Simulation summary

Crystal & Space group & Theory & Shear modulus [GPa] & Young's modulus (Y) [GPa] \\
\hline
LiAlO2 & C2/m & r²SCAN & 136.8 & 324 \\
Ni2ZnAl & P4/mmm & r²SCAN & 56 & 151 \\
zircon-type TbAsO4 & - & GGA-PBE & 53.3 & 140 \\
WReC & P6_3/mmc & r²SCAN & 172 & 446 \\
Au3In & Pm-3m & r²SCAN & 14 & 40 \\
epsilon-FeO(OH) & Pmn2_1 & r²SCAN & 85 & 212 \\
Ba(OH)2·H2O & Pmc2_1 & r²SCAN & 18 & 46 \\
W2NiIr4Ga & I4/mmm & r²SCAN & 152 & 388 \\
Ag3AuTe2 & P2_1 & r2SCAN+rVV10 & 15 & 39 \\
Ta2Os4BeSi & P4/mmm & r²SCAN & 140 & 364 \\
Ti2Ni3Be & P63/mmc & r²SCAN & 87 & 225 \\
YCuGa & Pnma & r²SCAN & 53 & 133 \\